DFT-r2SCAN predicts that an In atom (bonded to 6 O; 3.76 Å from the defect) at an O vacancy holding two H (charge +2; as one H on metal and a hydroxyl; the missing O was bonded to 1 In and 3 Zn; nearest metals Zn at 1.9 Å, Zn at 2.0 Å, In at 2.2 Å, Zn at 2.2 Å and Zn at 2.8 Å) in a-In-Zn-O (cation ratio In:Zn = 1:2) (remark: such values missed their lab check, which had only other elements; a learned potential made the glass; the sign means little, as η is near 1) has a C_Q (e²qQ/h) of ¹¹⁵In of -149 MHz and an asymmetry parameter of the nuclear quadrupole interaction of 0.97.
LAK on r2SCAN geometries predicts that an In atom (bonded to 6 O; 3.99 Å from the defect) at an O vacancy (charge +2; the missing O was bonded to 2 In and 1 Zn; nearest metals In at 2.4 Å, Zn at 2.5 Å, In at 2.6 Å, In at 3.3 Å and In at 3.6 Å) in a-In–Ga–Zn–O with cation ratio In:Ga:Zn = 10:1:1 (remark: such values missed their lab check, which had only other elements; a learned potential made the glass; the structure isn't a minimum in HSE06; includes a lasting rearrangement of the glass) has a C_Q (e²qQ/h) of ¹¹⁵In of 303 MHz.
HSE06 on r2SCAN geometries gives an In atom (bonded to 6 O at 2.11 to 2.29 Å) in amorphous In-Ga oxide (In:Ga = 2:1) (defect-free, quenched sample 6) (remark: such values missed their lab check, which had only other elements; a learned potential made the glass) a C_Q (e²qQ/h) of ¹¹⁵In of -217 MHz.
LAK on r2SCAN geometries predicts that an In atom (bonded to 5 O; 3.74 Å from the defect) at interstitial H (charge -1; as H on metal; nearest metals Zn at 1.6 Å, In at 1.9 Å, In at 2.8 Å, Ga at 3.1 Å and In at 3.4 Å) in a-In–Ga–Zn–O with cation ratio In:Ga:Zn = 3:2:1 (remark: such values missed their lab check, which had only other elements; a learned potential made the glass; usually not the lowest form at this charge; includes a lasting rearrangement of the glass; the sign means little, as η is near 1) has a C_Q (e²qQ/h) of ¹¹⁵In of -137 MHz.
HSE06 on r2SCAN geometries gives an In atom (bonded to 6 O at 2.10 to 2.58 Å) in a-In–Ga–Zn–O with cation ratio In:Ga:Zn = 4:1:1 (defect-free, quenched sample 6) (remark: such values missed their lab check, which had only other elements; a learned potential made the glass) a C_Q (e²qQ/h) of ¹¹⁵In of 272 MHz.
HSE06 on r2SCAN geometries gives an In atom (bonded to 5 O; 3.93 Å from the defect) at an O vacancy holding one H (charge -1; as H on metal; the missing O was bonded to 3 In and 1 Zn; nearest metals In at 2.0 Å, In at 2.0 Å, Zn at 2.3 Å, In at 2.5 Å and In at 3.7 Å) in amorphous In-Ga-Zn oxide (In:Ga:Zn = 5:1:3) (remark: such values missed their lab check, which had only other elements; a learned potential made the glass; it may ionize in a larger cell; metals trap two of the electrons, and in HSE06 such forms are almost never as stable as charge +1) a C_Q (e²qQ/h) of ¹¹⁵In of 269 MHz.
LAK on r2SCAN geometries predicts that an In atom (bonded to 5 O; to 4 O without the defect; 3.17 Å from the defect) at interstitial H (charge -1; as H on metal; nearest metals Ga at 1.7 Å, Zn at 1.8 Å, Ga at 2.7 Å, Ga at 3.1 Å and In at 3.2 Å) in a-In–Ga–Zn–O with cation ratio In:Ga:Zn = 2:3:1 (remark: such values missed their lab check, which had only other elements; a learned potential made the glass; usually not the lowest form at this charge) has a C_Q (e²qQ/h) of ¹¹⁵In of -334 MHz.
DFT-r2SCAN predicts that an In atom (bonded to 5 O; to 6 O without the defect; 2.47 Å from the defect) at an O vacancy (charge 0; the missing O was bonded to 2 In and 2 Zn; nearest metals In at 1.5 Å, Zn at 2.0 Å, In at 2.5 Å, Zn at 2.5 Å and Zn at 3.3 Å) in a-In-Zn-O (cation ratio In:Zn = 1:5) (remark: such values missed their lab check, which had only other elements; a learned potential made the glass; includes a lasting rearrangement of the glass) has a C_Q (e²qQ/h) of ¹¹⁵In of -206 MHz and an asymmetry parameter of the nuclear quadrupole interaction of 0.61.